InGaPAs [P-4m2, No. 115], +1.5% biaxial (001) strain at constant perpendicular cell length | GFN1-xTB (tight binding) | lowest optical phonon at the zone centre (negative if imaginary) 38.09 cm⁻¹
Zn2SSe [P63mc, No. 186], +3% biaxial (0001) strain at constant perpendicular cell length | Stillinger-Weber (force field) | lowest optical phonon at the zone centre (negative if imaginary) 60.30 cm⁻¹
SiSn [C2/c, No. 15], +1% biaxial (001) strain at constant perpendicular cell length | GFN1-xTB (tight binding) | lowest optical phonon at the zone centre (negative if imaginary) 30.14 cm⁻¹
Ga2PAs [P3m1], on the lattice of In2PAs | GFN1-xTB (tight binding) | lowest optical phonon at the zone centre (negative if imaginary) 47.94 cm⁻¹
Mn3CuO4 [R-3m, No. 166] | MACE-MPA-0 (machine-learned potential) | lowest optical phonon at the zone centre (negative if imaginary) -85.86 cm⁻¹
tungsten disulphide, sheet, biaxial in-plane strain ε = +1.5% | r²SCAN | lowest optical phonon at the zone centre (negative if imaginary) 288.6 cm⁻¹
Co5Pd3 [C2/m] | MEAM (force field) | lowest optical phonon at the zone centre (negative if imaginary) 112.0 cm⁻¹
Sr3V2O8 [R-3m], +1.2% uniaxial strain along [0001] | GGA-PBEsol | lowest optical phonon at the zone centre (negative if imaginary) -75.63 cm⁻¹ | mean electronic relative permittivity 3.916 | long-wavelength refractive index (mean over directions) 1.979 | birefringence (extraordinary less ordinary index) 0.011
WMoO6 [P21, No. 4] | SevenNet-l3i5 (machine-learned potential) | lowest optical phonon at the zone centre (negative if imaginary) 35.59 cm⁻¹
BaPbNb2O6 [P4/mmm, No. 123] | SevenNet-0 (machine-learned potential) | lowest optical phonon at the zone centre (negative if imaginary) -34.74 cm⁻¹
AgCuGeTe3 [Cm, No. 8] | SevenNet-l3i5 (machine-learned potential) | lowest optical phonon at the zone centre (negative if imaginary) 29.49 cm⁻¹
ScCuSTe [Pmm2, No. 25] | GGA-PBEsol | lowest optical phonon at the zone centre (negative if imaginary) 85.95 cm⁻¹
Hf2AlC3 [P-3m1] | SevenNet-l3i5 (machine-learned potential) | lowest optical phonon at the zone centre (negative if imaginary) 91.71 cm⁻¹
wurtzite gallium(III) phosphide [P63mc, No. 186], +1% biaxial strain parallel to (10-10) | GFN1-xTB (tight binding) | lowest optical phonon at the zone centre (negative if imaginary) 73.05 cm⁻¹
Na3As-type rubidium arsenide [P63/mmc, No. 194] | r²SCAN | lowest optical phonon at the zone centre (negative if imaginary) 35.85 cm⁻¹
TaNbN2 [P-6m2, No. 187], +1% biaxial strain parallel to (11-20) | GGA-PBE | lowest optical phonon at the zone centre (negative if imaginary) 134.3 cm⁻¹
PbSnSeTe [R3m, No. 160], -3.6% biaxial strain parallel to (0001) | GGA-PBEsol | lowest optical phonon at the zone centre (negative if imaginary) 40.74 cm⁻¹
Co2NiSn2S2 [C2/m, No. 12] | GGA-PBE | lowest optical phonon at the zone centre (negative if imaginary) 84.21 cm⁻¹
Y2ScGaN4 [R-3m, No. 166] | DFT-LDA | lowest optical phonon at the zone centre (negative if imaginary) 80.23 cm⁻¹ | mean electronic relative permittivity 10.42
AgCu2Al [R3m, No. 160] | EAM (force field) | lowest optical phonon at the zone centre (negative if imaginary) 60.78 cm⁻¹
rutile TiO2 [P42/mnm], +1.2% biaxial strain in the (001) plane | GGA-PBEsol (remark: doubtful) | lowest optical phonon at the zone centre (negative if imaginary) 26.98 cm⁻¹
MgLiP [P-62m] | GGA-PBE | lowest optical phonon at the zone centre (negative if imaginary) 87.22 cm⁻¹
wurtzite GaN [P63mc], +3.6% biaxial strain in the (0001) plane | GGA-PBEsol | lowest optical phonon at the zone centre (negative if imaginary) 136.4 cm⁻¹
Cr7MoN8 [Cm, No. 8] | MACE-MPA-0 (machine-learned potential) | lowest optical phonon at the zone centre (negative if imaginary) -35.57 cm⁻¹